Crystal; Space group; Theory; Result
AlPt2La; Pnma; r2SCAN; "electron occupation of the 3p subshell per aluminum atom 2.0; occupied Al 3p band center relative to the Fermi level -3.72 eV"
SnScAuS3; Cmcm; r2SCAN; "mean Bader atomic volume of gold 24.5 Å3; mean Bader atomic volume of scandium 10.3 Å3; mean Bader atomic volume of tin 20.7 Å3; mean Bader atomic volume of sulfur 26.3 Å3"
PbTh7; Fm-3m; r2SCAN; "unscreened plasma frequency 4.24 eV; root mean square (RMS) electron velocity on the Fermi surface 3.95 ×10⁵ m/s; ρλ 11.5 ×10⁻¹⁶ Ω m²"
Ag7S5; C2/m; r2SCAN; "orbital-resolved DOS at EF for Ag 4d (eV⁻¹ per Ag atom) 0.15; orbital-resolved DOS at EF for S 3p (eV⁻¹ per S atom) 0.49"
CrBeKTe3; Cmcm; r2SCAN+rVV10; "electron occupation of the 3p subshell per potassium atom 6.0; occupied K 3p band center relative to the Fermi level -14.48 eV; electron occupation of the 3d subshell per chromium atom 4.8; occupied Cr 3d band center relative to the Fermi level -2.15 eV; electron occupation of the 5s subshell per tellurium atom 1.7; occupied Te 5s band center relative to the Fermi level -11.04 eV"
CuCmS2; P21/c; r2SCAN; energy offset ΔE to the next same-spin valence band 0.00 eV
Ca2P2S6; P21/c; r2SCAN shifted to the HSE06 gap; "RI (long-wavelength limit) 2.27; ε_inf 5.17; index of refraction at 589 nm 2.36; static electronic birefringence 0.064; birefringence value (Δn) at λ = 589 nm 0.070; Vd 20"
Ca3Cu4Zn4; Immm; r2SCAN; "orbital-resolved DOS at EF for Ca 3d (eV⁻¹ per Ca atom) 0.48; orbital-resolved DOS at EF for Cu 3d (eV⁻¹ per Cu atom) 0.067; orbital-resolved DOS at EF for Zn 3d (eV⁻¹ per Zn atom) 0.007"
Al8ScCa3; P3m1; r2SCAN; "abs. cross section per particle volume (small sphere in water, 400–700 nm) 14 μm²/μm³; abs. cross section per particle volume (small sphere in water, 700–1350 nm) 5.5 μm²/μm³"
MnICl; P21/m; r2SCAN+U+rVV10; theoretical band gap 3.09 eV
In5Ru2La4; P2/m; r2SCAN; "electron occupation of the 5d subshell per lanthanum atom 2.2; occupied La 5d band center relative to the Fermi level -2.02 eV; electron occupation of the 4f subshell per lanthanum atom 0.2; occupied La 4f band center relative to the Fermi level -1.33 eV; electron occupation of the 4d subshell per ruthenium atom 7.4; occupied Ru 4d band center relative to the Fermi level -1.76 eV"
IrNiBaP2; I-4m2; r2SCAN; DOS at the Fermi level 0.67 per eV per atom